formula; symmetry; case; method; result
KFr₂I₃; P3̄m1, #164; P3̄m1 ordering, 33% unlike pairs; r²SCAN; volume per atom 56.0 Å^3/atom
Hf2TiPd4Bi4; Pm; -; r²SCAN; density of states within about 0.4 eV of the Fermi energy 0.480 states/eV per atom